| formula | space group | system | theory | remark | result |
|---|---|---|---|---|---|
| Ga3Al2P2As3 | Cm | neutral As vacancy (next to 4 Ga), 30-atom cell | PBEsol | doubtful | net spin magnetic moment per cell 0.109 Bohr magnetons; largest on-site spin moment 0.012 Bohr magnetons |
| lithium cobalt oxide (LiCo2O4) | P2/m, #10 | neutral vacancy on the Li sublattice, 28 atoms/cell | PBE | - | net spin magnetic moment per cell 4.994 Bohr magnetons; largest on-site spin moment 0.519 Bohr magnetons |
| Al3In3P2Sb4 | P3m1, #156 | Si on the P site (next to 4 Al), x_Si = 16.7% | HSE06 | doubtful: differences from other cells or methods may come from unequal k-meshes, smearings or other settings | net spin magnetic moment per cell 0.000 Bohr magnetons; largest on-site spin moment 0.000 Bohr magnetons |
| KBr | Pm-3m | Se substituting for Br, 1 in 16 | PBEsol | - | net spin magnetic moment per cell 1 Bohr magnetons; largest on-site spin moment 0.642 Bohr magnetons |
| Si5GeN8 | Pm | neutral Si vacancy (site 5 of 5), 28-atom cell | PBE | - | net spin magnetic moment per cell 3.951 Bohr magnetons |
| orthorhombic Ti2La2O7 | Cmc2_1, #36 | As on the O site (site 5 of 7), x_As = 7.14% | vdW-DF | doubtful | net spin magnetic moment per cell 0.500 Bohr magnetons; largest on-site spin moment 0.259 Bohr magnetons |
| Ge3Si3N8 | R3 | neutral N vacancy (next to 3 Ge), 28-atom cell | PBEsol | - | net spin magnetic moment per cell 0.926 Bohr magnetons; largest on-site spin moment 0.113 Bohr magnetons |
| HfZrGeSnO8 | I-4 | neutral H interstitial, 24-atom cell | r²SCAN | - | net spin magnetic moment per cell 1 Bohr magnetons; largest on-site spin moment 0.554 Bohr magnetons |
| Ba2HfZrO6 | P4/mmm | F substituting for O (next to 1 Hf and 1 Zr), 8.33% F | r²SCAN | doubtful | net spin magnetic moment per cell 0.281 Bohr magnetons; largest on-site spin moment 0.036 Bohr magnetons |
| Mn2SSe | R-3m, #166 | neutral vacancy on the Se sublattice, 28 atoms/cell | PBEsol+U | - | net spin magnetic moment per cell 0.000 Bohr magnetons; largest on-site spin moment 4.410 Bohr magnetons |
| Ge2Si5 | Cm | neutral Ge vacancy (site 3 of 4), 42-atom cell | RPBE | - | net spin magnetic moment per cell 0.041 Bohr magnetons; largest on-site spin moment 0.004 Bohr magnetons |
| Mg3Cd2ZnSe6 | Cm | P substituting for Se (site 5 of 6), 16.7% P | PBEsol | doubtful | net spin magnetic moment per cell 0.153 Bohr magnetons; largest on-site spin moment 0.052 Bohr magnetons |
| SnGe4SiN8 | C2/m, #12 | Ga on the Ge site (4-fold site), 1-in-8 replacement | PBEsol | doubtful: the moment doesn't fit the electron count, so bands are partly filled on this k-mesh | net spin magnetic moment per cell 0.862 Bohr magnetons; largest on-site spin moment 0.082 Bohr magnetons |
| gallium aluminum oxide (GaAlO3) | R3m, #160 | neutral vacancy on the Ga sublattice (6-fold site), 40 atoms/cell | r²SCAN | - | net spin magnetic moment per cell 3 Bohr magnetons; largest on-site spin moment 0.320 Bohr magnetons |
| Bi3SbSTe5 | P1, #1 | neutral vacancy on the Bi sublattice (site 2 of 3), 30 atoms/cell | vdW-DF-cx | doubtful: the moment doesn't fit the electron count, so bands are partly filled on this k-mesh | net spin magnetic moment per cell 0.634 Bohr magnetons; largest on-site spin moment 0.171 Bohr magnetons |
| hafnium titanium oxide (HfTiO4) | Pmma, #51 | N on the O site (next to 3 Hf), x_N = 12.5% | LDA (VWN) | - | net spin magnetic moment per cell 1 Bohr magnetons; largest on-site spin moment 0.540 Bohr magnetons |
| magnesium zinc oxide (MgZnO2) | P-4m2, #115 | neutral vacancy on the Mg sublattice, 32 atoms/cell | PBE | - | net spin magnetic moment per cell 2 Bohr magnetons; largest on-site spin moment 0.337 Bohr magnetons |
| magnesium cadmium zinc oxide (Mg2CdZnO4) | Pmm2, #25 | neutral vacancy on the Zn sublattice, 32 atoms/cell | BLYP | doubtful: the moment doesn't fit the electron count, so bands are partly filled on this k-mesh | net spin magnetic moment per cell 0.940 Bohr magnetons; largest on-site spin moment 0.133 Bohr magnetons |
| ScSb3Se2Te4 | Cm, #8 | neutral Te-on-Sb antisite (site 2 of 3), 30 atoms/cell | vdW-DF2 | doubtful | net spin magnetic moment per cell 0.003 Bohr magnetons; largest on-site spin moment 0.000 Bohr magnetons |
| LiBaP | P-62m | Se substituting for P (next to 6 Ba and 3 Li), 16.7% Se | PBE | doubtful | net spin magnetic moment per cell 0.375 Bohr magnetons; largest on-site spin moment 0.015 Bohr magnetons |
| MoWSeTe3 | P3m1, #156 | neutral vacancy on the Se sublattice, 24 atoms/cell | rev-vdW-DF2 | - | net spin magnetic moment per cell 0.008 Bohr magnetons; largest on-site spin moment 0.002 Bohr magnetons |
| double perovskite ReMgBa2O6 | - | neutral vacancy on the Ba sublattice, 30 atoms/cell | PBE | - | net spin magnetic moment per cell 0.015 Bohr magnetons; largest on-site spin moment 0.009 Bohr magnetons |
| indium aluminum arsenide (In2Al3As5) | C2, #5 | neutral vacancy on the As sublattice (site 3 of 3), 40 atoms/cell | PBE | doubtful | net spin magnetic moment per cell 0.928 Bohr magnetons; largest on-site spin moment 0.068 Bohr magnetons |
| Mg6S5Se | P3m1, #156 | Sb on the Se site, 1-in-4 replacement | PBEsol | doubtful: the moment doesn't fit the electron count, so bands are partly filled on this k-mesh | net spin magnetic moment per cell 0.778 Bohr magnetons; largest on-site spin moment 0.217 Bohr magnetons |